Crystal & System & Method & Remark & log10 of the site-normalised net rate (s⁻¹) at 150 °C, parallel reactions not considered & log10 of the site-normalised net rate (s⁻¹) at 250 °C, parallel reactions not considered & log10 of the site-normalised net rate (s⁻¹) at 350 °C, parallel reactions not considered \\
\hline
OH-terminated amorphous HfO2 (6.7 OH nm⁻²) & reaction O-H* + Hf(NMe2)4 → O-Hf(NMe2)3* + HNMe2 (Hf(NMe2)4 = tetrakis(dimethylamido)hafnium) at a full inhibitor layer of benzoic acid (bound by PhCOOH + OH* → C7H5O2* + H2O; 5.0 per nm²), less one molecule per cell,, 1.19 nm² slab cell, gas phase at 10 Pa & transition-state theory on rev-vdW-DF2//r²SCAN+rVV10 & not checked against measurements; a higher saddle may lie on the way; a surface atom is drawn up, over an unknown barrier; an unconfirmed saddle; includes a rearrangement of the surface; one patch of a glass that a learned potential made; other bonds change too; the inhibitors move aside, over an unknown barrier; with estimated vibrations & -32.8 & -27.6 & -24.0 \\
amorphous SiO2 with 4.1 OH per nm² & reaction O-H* + Ru(EtCp)2 → O-Ru(EtCp)* + EtCpH (Ru(EtCp)2 = bis(ethylcyclopentadienyl)ruthenium) at a full inhibitor layer of (tert-butyl)(dimethylamino)dimethylsilane (bound by SiMe2(tBu)(NMe2) + H* → SiC6H15* + C2H7N; 2.1 per nm²), less one molecule per cell,, 1.45 nm² cell, gas at 10 Pa & transition-state theory on rev-vdW-DF2//r²SCAN+rVV10 & not checked against measurements; a higher saddle may lie on the way; an unconfirmed saddle; one patch of a glass that a learned potential made; the slab has a lower form; with estimated vibrations & -23.4 & -19.5 & -16.9 \\
bare TiN(100) & reaction [C8H18O3P]* + Mo(CO)6 → [C8H18O3P]Mo(CO)5* + CO at a full inhibitor layer of octylphosphonic acid (bound by OctPO3H2 → PC8H18O3* + ½ H2; 5.0 per nm²), 1.78 nm² cell, gas at 10 Pa & transition-state theory on rev-vdW-DF2//r²SCAN+rVV10 & not checked against measurements; from a constrained structure, not a true saddle; its electronic state is in doubt; the final products' energy is unknown; with estimated vibrations & -47.4 & -38.7 & -32.8 \\